{"compound": "B-decorated Mo(110)–bcc Ta(110) coincidence interface", "system": "areal solute density 1/0.63 nm⁻², commensurate 9:8 surface cells, θ = 19.5°, ε(Ta) = 1.1%, 1.1%", "method": "RPBE", "remark": "the same calculation in r2SCAN missed its lab check; an idealized interface, with no sites tried inside the Ta; an atom of the conductor has entered the other material", "Rice-Wang change in the work of separation per solute atom (negative if embrittling) (solute on the Ta fracture surface) [eV]": -1.04}
{"compound": "Ni", "space_group": "Fm-3m", "system": "tensile axis ∥ [110], all other σ_ij = 0", "method": "DFT-PBEsol", "lowest phonon frequency (over a small supercell's wavevectors without the translations, negative if imaginary, at 7.5% tensile strain) [THz]": 2.06}